Formula	System	Method	Remark	Result
the second transition state in the aqueous cleavage of the Si-Si bond of SiH2(OH)-Si(OH)3 (a cluster model of silicon) by OH⁻	3 further explicit waters, etchant at 1 mol/L, associative path; at this point: Si-Si breaks	B3LYP-D4/C-PCM	-	internuclear distance of the scissile Si–Si bond to the leaving group 2.991 Å; magnitude of the unstable-mode frequency 90 cm-1
aqueous SiH2(OH)-SiH2BH3⁻	before any attack on the bond shown by the dash	B3LYP-D4/C-PCM	continuum solvation is poor at so high a charge	internuclear distance of the scissile Si–Si bond to the leaving group 2.347 Å
second transition state in the aqueous oxidation of the Si-Si bond of SiH2(OH)-SiH2SiH3 (a cluster model of silicon) by H2O2	3 further explicit waters, etchant at 1 mol/L, multistep oxidation; at this point: Si-O forms, Si-Si breaks, O-O breaks and H transfer	B3LYP-D4/C-PCM	-	internuclear distance of the scissile Si–Si bond to the leaving group 2.433 Å; magnitude of the unstable-mode frequency 485 cm-1
the second transition state in the aqueous cleavage of the Si-Si bond of SiH2(OH)-Si(SiH3)3 (a cluster model of silicon) by HF	3 further explicit waters, etchant at 1 mol/L, associative path; at this point: Si-Si breaks	B3LYP-D4/C-PCM	the vibrations don't confirm a saddle	internuclear distance of the scissile Si–Si bond to the leaving group 3.208 Å; magnitude of the unstable-mode frequency 25 cm-1
the second transition state in the aqueous cleavage of the Si-Si bond of Si(SiH3)2(OH)-SiH3 (a cluster model of silicon) by HF2⁻ with NH4⁺	3 further explicit waters, etchant at 1 mol/L, its parts already together, associative path; at this point: Si-Si breaks and H transfer	B3LYP-D4/C-PCM	-	internuclear distance of the scissile Si–Si bond to the leaving group 3.695 Å; magnitude of the unstable-mode frequency 44 cm-1
the transition state of the gas-phase oxidative addition NbCp(CO)3 + Si2H6 → Nb(SiH3)2Cp(CO)3	singlet path	ωB97X-D3(BJ)	-	Si···Si distance (breaking bond) 2.38 Å; Mayer bond order of the scissile Si–Si bond 0.77; Nb-Si distance (shorter forming bond) 2.85 Å; Nb-Si Mayer bond order (shorter forming bond) 0.35; Nb-Si distance (longer forming bond) 3.09 Å; Nb-Si Mayer bond order (longer forming bond) 0.28
first intermediate in the aqueous cleavage of the Si-Si bond of SiH2(SiH3)-SiH3 (a cluster model of silicon) by NH2O⁻	3 further explicit waters, etchant at 1 mol/L, associative path; at this point: adduct	B3LYP-D4/C-PCM	-	internuclear distance of the scissile Si–Si bond to the leaving group 2.350 Å; internuclear separation R(Si–O) of the new bond 1.941 Å; new bond–leaving group bond angle 94 °
first transition state in the aqueous cleavage of the Si-Si bond of Si(SiH3)F2-SiH3 (a cluster model of silicon) by HF with H3O⁺	3 further explicit waters, etchant at 1 mol/L, its parts already together, associative path; at this point: Si-F forms and H transfer	B3LYP-D4/C-PCM	-	internuclear distance of the scissile Si–Si bond to the leaving group 2.343 Å; magnitude of the unstable-mode frequency 153 cm-1; incipient Si–F bond length 2.280 Å; angle of the bond being formed to the leaving-group bond 78 °
first transition state in the aqueous cleavage of the Si-Si bond of SiH-Si across the dimer of a nine-atom cage cut from Si(100) and capped with H (a cluster model of silicon) by OH⁻	3 further explicit waters, etchant at 1 mol/L, associative path; at this point: Si-O forms	B3LYP-D4/C-PCM	-	internuclear distance of the scissile Si–Si bond to the leaving group 2.362 Å; magnitude of the unstable-mode frequency 119 cm-1; incipient Si–O bond length 2.365 Å; angle of the bond being formed to the leaving-group bond 81 °
first transition state in the aqueous oxidation of the Si-Si bond of SiH2(OH)-SiH3 (a cluster model of silicon) by H2O2	3 further explicit waters, etchant at 1 mol/L, multistep oxidation; at this point: Si-O forms and 2 H transfers	B3LYP-D4/C-PCM	-	internuclear distance of the scissile Si–Si bond to the leaving group 2.355 Å; magnitude of the unstable-mode frequency 389 cm-1; incipient Si–O bond length 1.920 Å; angle of the bond being formed to the leaving-group bond 94 °
second transition state in the aqueous cleavage of the Si-Si bond of Si(OH)3-SiH2OH (a cluster model of silicon) by OH⁻	3 further explicit waters, etchant at 1 mol/L, associative path; at this point: Si-Si breaks	B3LYP-D4/C-PCM	-	internuclear distance of the scissile Si–Si bond to the leaving group 2.920 Å; magnitude of the unstable-mode frequency 188 cm-1
first transition state in the aqueous oxidation of the Si-Si bond of Si(GeH3)2(OH)-SiH3 (a cluster model of SiGe) by H2O2	3 further explicit waters, etchant at 1 mol/L, multistep oxidation; at this point: Si-O forms and H transfer	B3LYP-D4/C-PCM	-	internuclear distance of the scissile Si–Si bond to the leaving group 2.348 Å; magnitude of the unstable-mode frequency 404 cm-1; incipient Si–O bond length 2.008 Å; angle of the bond being formed to the leaving-group bond 90 °